First-principles data

| formula | symmetry | theory | result |
|---|---|---|---|
| Rb4Fe3GaO8 | Cc | r2SCAN+U | density 4.43 g/cm³; energy above competing phases 39 meV/atom |
| PtTe<sub>4</sub>Ti<sub>2</sub> | P3 | r2SCAN+rVV10 | density 6.89 g/cm³; cohesive energy 4.45 eV/atom; states at Fermi level 0.277 per eV per atom |